Calculated properties

RuIrSiP (P21/c), (10-1) surface by r²SCAN (remark: perhaps lowered by a distortion) => surface energy 1.6 J/m2